PBE+U run on La2TiFeO6 in P4/mmm finished: average DOS within approximately ±0.2 eV of the Fermi level = 0.226 states/eV per atom, spin polarisation near the Fermi level = -71.78 %, largest on-site spin moment = 3.982 μ_B
WC run on TaMoC2 in P4/mmm finished: average DOS within approximately ±0.2 eV of the Fermi level = 0.469 states/eV per atom, average electron speed at the Fermi level = 6.768 10⁵ m/s
DFT-PBE run on Ag3Li3Sn2 in Pmm2 (remark: doubtful) finished: average DOS within approximately ±0.2 eV of the Fermi level = 0.275 states/eV per atom
optB86b-vdW run on PtTe2 in P-3m1 finished: average DOS within approximately ±0.2 eV of the Fermi level = 0.438 states/eV per atom
DFT (LDA) run on Hf3Nb2N5 in R-3m finished: average DOS within approximately ±0.2 eV of the Fermi level = 0.349 states/eV per atom
DFT (LDA) run on fcc Ni finished: average DOS within approximately ±0.2 eV of the Fermi level = 1.776 states/eV per atom, average electron speed at the Fermi level = 2.726 10⁵ m/s, spin polarisation near the Fermi level = -80.42 %, largest on-site spin moment = 0.689 μ_B, modulus of rigidity (Hill average) = 113.9 GPa, Young's modulus (Voigt–Reuss–Hill average) = 298.0 GPa; vs experimental value: ordered moment = 0.6 μB (fcc, for Ni, 0 K, neutron diffraction), shear modulus = 80 GPa, Young's modulus = 210 GPa (approximate)
DFT (LDA) run on rock-salt InSe finished: average DOS within approximately ±0.2 eV of the Fermi level = 0.490 states/eV per atom, average electron speed at the Fermi level = 8.649 10⁵ m/s
r2SCAN+rVV10 run on PtSn2 in P-3m1 finished: average DOS within approximately ±0.2 eV of the Fermi level = 0.450 states/eV per atom, average electron speed at the Fermi level = 10.24 10⁵ m/s
DFT-PBE run on gamma′-Fe4C, +2.4% strain along the [110] axis, no transverse cell relaxation finished: average DOS within approximately ±0.2 eV of the Fermi level = 1.080 states/eV per atom, spin polarisation near the Fermi level = -61.48 %, largest on-site spin moment = 2.809 μ_B, σ_uniaxial (tensile > 0) = 5.928 GPa
DFT-PBEsol run on Ta3Zn in Pmm2 finished: average DOS within approximately ±0.2 eV of the Fermi level = 0.900 states/eV per atom, average electron speed at the Fermi level = 3.003 10⁵ m/s
DFT-PBEsol run on PtAu in R-3m, +0.8% (0001) biaxial strain finished: average DOS within approximately ±0.2 eV of the Fermi level = 0.624 states/eV per atom, average electron speed at the Fermi level = 5.982 10⁵ m/s, strain energy = 1.957 meV per atom, average in-plane stress (tensile positive) = 2.311 GPa
DFT-PBEsol run on Sc2MnFeSi2 in P-4m2, on the lattice of La2MnFeSi2 finished: average DOS within approximately ±0.2 eV of the Fermi level = 1.084 states/eV per atom
WC run on FeCoCuPb in F-43m (remark: doubtful) finished: average DOS within approximately ±0.2 eV of the Fermi level = 0.420 states/eV per atom, spin polarisation near the Fermi level = -4.66 %
vdW-DF-cx run on YGa2 in P6/mmm finished: average DOS within approximately ±0.2 eV of the Fermi level = 0.412 states/eV per atom, average electron speed at the Fermi level = 6.373 10⁵ m/s
DFT-PBEsol run on HfSnSe4 in Cmmm, on the lattice of TiSnSe4 finished: average DOS within approximately ±0.2 eV of the Fermi level = 0.162 states/eV per atom
SCAN run on LaPd in Cmcm, on the lattice of LaAu finished: average DOS within approximately ±0.2 eV of the Fermi level = 0.774 states/eV per atom, average electron speed at the Fermi level = 4.944 10⁵ m/s